We ran DFT (r2SCAN) on Ga2TeS in P4/mmm and found that its lattice constant a is 3.945 Å, its lattice constant c is 5.591 Å, its density is 5.708 g/cm³ and its mean distance to the nearest neighbour is 2.789 Å.
When orthorhombic Ga₄AgCu₃Pt₈ in Immm, orthorhombic (at 5 GPa) is calculated with DFT (r2SCAN), the lattice constant a is 5.656 Å, the lattice constant b is 6.988 Å, the lattice constant c is 11.32 Å, the density is 15.87 g/cm³, the mean distance to the nearest neighbour is 2.622 Å and the shortest distance from Cu to its first shell of neighbours is 2.596 Å.
We ran PBEsol+SOC on triclinic CuS₂C₂O₆H₆ in P-1, triclinic and found that its largest spin moment on one atom is 0.658 μB and its largest orbital moment on one atom, in size is 0.082 μB.
We ran DFT-PBEsol on orthorhombic CdHg₄Se₄Te in Imm2, orthorhombic and found that its volume is 30.0 Å³/atom.